DFT results

r2SCAN+rVV10 gives a C atom (in a molecule with no bond to the surface; bonded to 2 H and 2 C; one of 2 alike) of intact adsorbed BuPO3H2 on hydroxylated α-Al2O3(0001) termination with 15.3 μ-OH/nm² (at a coverage of 0.73/nm²) an interatomic distance between bonded C and H atoms of 1.10 Å, an interatomic distance between bonded C atoms of 1.52 Å and a height z (z = 0 at the top heavy atom of the adsorbate-free surface) of 6.7 Å.

r2SCAN+rVV10 predicts that a C atom (bonded to H, 2 C and Ir; C-C 1.43 to 1.51 Å, C-Ir 2.18 Å; one of 4 alike) of intact adsorbed (1,3-cyclohexadiene)(methylcyclopentadienyl)iridium on 0.25 ML O(fcc)/Ir(111)-(2×2) (at a coverage of 0.98/nm²) (remark: partly dissociated, with a bond stretched by over 18%; a bond of the surface opens) has an interatomic distance between bonded C and H atoms of 1.09 Å and a height z (z = 0 at the top heavy atom of the adsorbate-free surface) of 2.3 Å.

r2SCAN+rVV10 predicts that a C atom (in C4H13HfN2O; bonded to 3 H and N; one of 4 alike) of the adsorbed product of the step O-Hf(NMe2)3* + H2O → O-Hf(NMe2)2(OH)* + HNMe2 (earlier: Hf(NMe2)4 binds at O-H and loses NMe2 as HNMe2) on hydroxylated monoclinic HfO2(001), with 7.6 bridging OH per nm² (coverage 0.95 per nm²) (remark: the product may have lower forms) has an interatomic distance between bonded C and H atoms of 1.10 Å, an interatomic distance between bonded C and N atoms of 1.45 Å and a height z (z = 0 at the top heavy atom of the adsorbate-free surface) of 3.8 Å.

r2SCAN+rVV10 predicts that a C atom (bonded to 3 H and N; one of 3 alike) of intact adsorbed NMe3 on bare Ge(100), with buckled dimers (p(2×2)) (coverage 0.78 per nm²) has an interatomic distance between bonded C and H atoms of 1.09 Å, an interatomic distance between bonded C and N atoms of 1.48 Å and a height z (z = 0 at the top heavy atom of the adsorbate-free surface) of 2.2 Å.

r2SCAN+rVV10 predicts that a C atom (in CH3; bonded to 3 H, and to Si of the surface; one of 2 alike) of reacted GaMe3 (split into CH3Ga (on N) and 2 × CH3 (on Si)) on β-Si3N4 (10-10) surface without adsorbates (at a coverage of 0.76/nm²) (remark: other products may be lower) has an interatomic distance between bonded C and H atoms of 1.09 Å, a C(adsorbate)-Si(surface) bond distance of 1.84 Å and a height z (z = 0 at the top heavy atom of the adsorbate-free surface) of 2.4 Å.

r2SCAN+rVV10 gives a C atom (bonded to 2 H, O and C) of intact adsorbed EtOH on fluorinated anatase TiO2 (101), terminal F density 5.2 nm⁻², bridging F density 5.2 nm⁻² (at a coverage of 0.86/nm²) an interatomic distance between bonded C and H atoms of 1.09 Å, an interatomic distance between bonded C and O atoms of 1.46 Å, an interatomic distance between bonded C atoms of 1.51 Å and a height z (z = 0 at the top heavy atom of the adsorbate-free surface) of 1.3 Å.

r2SCAN+rVV10 predicts that a C atom (in C3H9O4Si; bonded to 3 H and Si) of the adsorbed product of the step O-SiHMe(OEt)* + O3 → O-SiMe(OEt)(OOOH)* (earlier: SiHMe(OEt)2 binds at O-H and loses OEt as EtOH) on (101)-oriented α-cristobalite SiO2 with a single-silanol surface concentration of 4.9 × 10¹⁴ cm⁻² (at a coverage of 0.61/nm²) (remark: the product may have lower forms) has an interatomic distance between bonded C and H atoms of 1.09 Å, an interatomic distance between bonded C and Si atoms of 1.83 Å and a height z (z = 0 at the top heavy atom of the adsorbate-free surface) of 2.4 Å.

r2SCAN+rVV10 gives a C atom (in CH3Al; bonded to 3 H and Al) of the adsorbed product of the step AlMe2* → AlMe* + Me* (earlier: AlMe3 monomer dissociates at its bond to Me) on clean (110) surface of tungsten (at a coverage of 0.88/nm²) (remark: the product may have lower forms) an interatomic distance between bonded C and H atoms of 1.09 Å, an interatomic distance between bonded C and Al atoms of 1.96 Å and a height z (z = 0 at the top heavy atom of the adsorbate-free surface) of 4.0 Å.

r2SCAN+rVV10 gives a C atom (bonded to H, 2 C and Hf; C-C 1.41 to 1.42 Å, C-Hf 2.53 Å; one of 5 alike) of intact adsorbed HfCp2Cl2 on hydroxylated monoclinic ZrO2(-111) surface (4.5 bridging OH/nm²) (at a coverage of 0.75/nm²) (remark: partly dissociated, with a bond stretched by over 18%; at best metastable, as a reacted form is lower; a bond of the surface opens) an interatomic distance between bonded C and H atoms of 1.08 Å and a height z (z = 0 at the top heavy atom of the adsorbate-free surface) of 3.7 Å.

r2SCAN+rVV10 predicts that a C atom (in CH2; bonded to 2 H, and to 3 Cu of the surface) of the adsorbed product of the step Me* → CH2* + H* (earlier: Me is adsorbed alone) on clean (111) surface of copper (at a coverage of 1.14/nm²) (remark: the product may have lower forms) has an interatomic distance between bonded C and H atoms of 1.10 Å, a d_min(C_ads–Cu_surf) of 1.97 Å, a max. C-Cu bond length (adsorbate-substrate) of 2.03 Å and a height z (z = 0 at the top heavy atom of the adsorbate-free surface) of 1.4 Å.

r2SCAN+rVV10 predicts that a C atom (in C3H8N; bonded to 2 H, N and C) of reacted Zr(NEtMe)4 (split into C9H24N3Zr (on Mo and O) and C3H8N (on Mo)) on Mo(110) with half a monolayer of O adsorbed at three-fold hollows in a (2×1) pattern (at a coverage of 0.55/nm²) (remark: other products may be lower) has an interatomic distance between bonded C and H atoms of 1.10 Å, an interatomic distance between bonded C and N atoms of 1.48 Å, an interatomic distance between bonded C atoms of 1.52 Å and a height z (z = 0 at the top heavy atom of the adsorbate-free surface) of 1.7 Å.